Simulation summary

compound & symmetry & system & functional & remark & result \\
\hline
ZrAuCu & I4mm & (100) surface, 3.4 Å film & DFT-PBEsol & doubtful & DOS within ~0.2 eV of E_F 0.498 states/eV per atom \\
tetragonal VTiAs & P4/nmm & (100) surface plane, 7.1 Å thick & vdW-DF2 & - & DOS within ~0.2 eV of E_F 0.840 states/eV per atom \\
Nb4VSn2 & R-3m & (0001) surface, 13.1 Å film & DFT (LDA) & - & DOS within ~0.2 eV of E_F 0.837 states/eV per atom; largest local spin magnetic moment μ_spin 0.001 Bohr magnetons \\
V2Sn3Se10 & C2/m & sheet, 1 layer & DFT-r2SCAN & - & DOS within ~0.2 eV of E_F 0.293 states/eV per atom; degree of spin polarisation around E_F 73.74 %; largest local spin magnetic moment μ_spin 1.332 Bohr magnetons \\
TiNiGeSi & Pmn21 & (100) surface, 7.7 Å film & vdW-DF-cx & - & DOS within ~0.2 eV of E_F 0.514 states/eV per atom \\
NiAu4Zn3 & P4/mmm & (110) surface, 11.1 Å film & AM05 & - & DOS within ~0.2 eV of E_F 0.383 states/eV per atom \\
Heusler MnFe2Al & Fm-3m & - & DFT-PBEsol & not the ground state & DOS within ~0.2 eV of E_F 0.515 states/eV per atom; mean Fermi velocity ⟨v_F⟩ 1.120 10⁵ m/s; degree of spin polarisation around E_F 79.56 %; largest local spin magnetic moment μ_spin 2.159 Bohr magnetons \\
Sc3Ir2In3 & - & (10-10) film, about 13 Å thick (on the ordered crystal's own axes), with Hf for the outermost Sc & mBEEF & - & DOS within ~0.2 eV of E_F 0.703 states/eV per atom \\
monoclinic W2P3 & C2/m & (100) surface plane, 10.4 Å thick & EV93 & - & DOS within ~0.2 eV of E_F 0.430 states/eV per atom \\
tetragonal Zn2PtTa & P4mm & - & DFT-PBEsol & - & DOS within ~0.2 eV of E_F 0.320 states/eV per atom; mean Fermi velocity ⟨v_F⟩ 5.521 10⁵ m/s; modulus of rigidity (Hill average) 76.74 GPa; polycrystalline Young's modulus (Hill) 199.5 GPa; stiffness matrix element C11 293.7 GPa; stiffness matrix element C12 93.39 GPa \\
tetragonal PtRu & P4/nmm & (110) surface plane, 7.6 Å thick & HSEsol & - & DOS within ~0.2 eV of E_F 0.843 states/eV per atom \\
MgTaRh2 & P4/mmm & - & DFT-HSE06 & - & DOS within ~0.2 eV of E_F 0.508 states/eV per atom; mean Fermi velocity ⟨v_F⟩ 4.733 10⁵ m/s \\
Cu3Si & - & (0001) film, about 8 Å thick & DFT-r2SCAN & - & DOS within ~0.2 eV of E_F 0.258 states/eV per atom \\
hexagonal GaMg2 & P-62m & (10-10) surface plane, 9.4 Å thick & DFT-r2SCAN & - & DOS within ~0.2 eV of E_F 0.287 states/eV per atom \\
orthorhombic ZnTa2Ti2 & Fmmm & - & r2SCAN+SOC & - & DOS within ~0.2 eV of E_F 1.200 states/eV per atom \\
rhombohedral RuTi4 & R-3m & (10-10) surface plane, 8.9 Å thick & HSE03 & - & DOS within ~0.2 eV of E_F 0.695 states/eV per atom \\
CrB-type YSi & - & (001) surface plane, 17.1 Å thick & DFT-PBEsol & - & DOS within ~0.2 eV of E_F 0.595 states/eV per atom \\
tetragonal PtTa2 & I4/mmm & - & TM & - & DOS within ~0.2 eV of E_F 0.976 states/eV per atom; mean Fermi velocity ⟨v_F⟩ 3.819 10⁵ m/s \\
tetragonal AgCoHf4 & P4/mmm & - & DFT-r2SCAN & - & DOS within ~0.2 eV of E_F 0.537 states/eV per atom; degree of spin polarisation around E_F 2.35 %; largest local spin magnetic moment μ_spin 1.286 Bohr magnetons \\
9R Li & - & (0001) surface plane, 5.0 Å thick & vdW-DF & - & DOS within ~0.2 eV of E_F 0.529 states/eV per atom \\
tetragonal GaTi & I4_1/amd & (001) surface plane, 19.2 Å thick & DFT (LDA) & - & DOS within ~0.2 eV of E_F 0.735 states/eV per atom \\
tetragonal Au2RhSc & I4/mmm & (100) surface plane, 9.7 Å thick & r2SCAN+SOC & - & DOS within ~0.2 eV of E_F 0.523 states/eV per atom \\
Sn4AuCo & - & (10-10)-cut slab, ~8 Å thick ({211} of the parent cubic lattice), outermost Sn replaced by Sb & HSE12s & doubtful: a label or description may not fit the structure that was computed & DOS within ~0.2 eV of E_F 0.392 states/eV per atom \\
hexagonal CuAu2Y3Mg3 & P-62m & - & WC & - & DOS within ~0.2 eV of E_F 0.793 states/eV per atom \\